Computed values

DFT-LDA gives a Ta-on-Nb substitution (TaNb) in rhombohedral sodium metaniobate in R3c (on 1 of 8 sublattice sites) an energy of substitution of -0.65 eV.
MACE-MPA-0 (machine-learned potential) predicts that a Ge-on-P substitution (GeP) in Ca₃PCl₃ perovskite (on 1 of 4 sublattice sites) has an energy of substitution of 2.20 eV.